First-principles data

We ran harmonic transition-state theory on RPBE//rev-vdW-DF2 on the reaction CH2C(C)CH2* → CH2CC* + CH2* on Al-terminated NiAl(100) and found that its base-10 logarithm of the forward reaction rate constant in s⁻¹ at 200 °C is -5.1, its base-10 logarithm of the forward reaction rate constant in s⁻¹ at 300 °C is -1.8, its base-10 logarithm of the forward reaction rate constant in s⁻¹ at 400 °C is 0.6 and its log10 of the reverse rate constant in s⁻¹ at 300 °C, per site at unit coverages is -1.4. We ran LAK on r2SCAN geometries on an O atom (bonded to 3 In and 1 Zn; 2.71 Å from the defect) at an O vacancy (charge 0; the missing O was bonded to 2 In and 2 Zn; nearest metals In at 1.6 Å, In at 1.9 Å, Zn at 2.3 Å, Zn at 2.7 Å and Zn at 2.9 Å) in amorphous 5:1:6 indium-gallium-zinc oxide (remark: such values missed their lab check; a learned potential made the glass; the sign means little, as η is near 1) and found that its nuclear quadrupole coupling constant C_Q of ¹⁷O is 1.23 MHz. When a 2-atom Al nanocluster on a single-layer 1T-SnS2 nanosheet (lowest form found, unreacted with the surface) is calculated with PBEsol (remark: the same calculation in r2SCAN+rVV10 missed its lab check; the intact adatom is only metastable; rests on an intact structure that is metastable against reacting with the surface), the energy released per atom when isolated adatoms aggregate into the cluster (positive if exothermic) is -0.02 eV and the detachment energy of one atom to an isolated adatom is -0.05 eV. We ran r2SCAN on HSE06 geometries on a Si-on-La substitution neighboring a Sr-on-La substitution in hexagonal lanthanum(III) oxide (charge +1, spin 1/2, about C1 symmetry, nucleus: O with 1 Si at 1.65 Å and 2 La at 2.62 to 2.73 Å, 2.8 Å from the atom with the most spin) (remark: a lower, rearranged state exists; in a test radical the isotropic part was over 25% off the all-electron value) and found that its Fermi contact hyperfine coupling a_iso of ¹⁷O is -15.7 MHz and its electron–nuclear dipolar coupling constant T for ¹⁷O (A∥ = A_iso + 2T) is -12.9 MHz.